Within PBEsol ΔSCF on r²SCAN+rVV10 geometries, a Hf atom (bonded to 4 N, and to O and F of the surface) of intact adsorbed Hf(NMe2)4 on fluorinated monoclinic HfO2(001) surface with 7.6 bridging F atoms per nm² (coverage 0.95 per nm²) (remark: not checked against measurements; one of several forms of this termination; the surface is metastable, as it has a lower form; less sure for a transition metal in a compound) is found to have a ΔBE(Hf 4f7/2) vs. Hf bound to 4 N in Hf(NMe2)4(g) of 1.33 eV.